{"compound": "hydroxylated m-HfO2(-111) (2.3 terminal OH/nm², 2.3 bridging OH/nm²)", "system": "reaction Ru(dmbd)(CO)3 → Ru(dmbd)(CO)2* + CO (Ru(dmbd)(CO)3 = tricarbonyl(2,3-dimethylbutadiene)ruthenium), supercell area of 1.31 nm²", "method": "optB88-vdW//r2SCAN+rVV10", "remark": "not checked against measurements", "ΔE, separated reactants → adsorbed products [eV]": -0.44, "net reaction energy with reactants and products at infinite separation [eV]": 0.20, "energy cost of desorbing the volatile by-product [eV]": 0.64}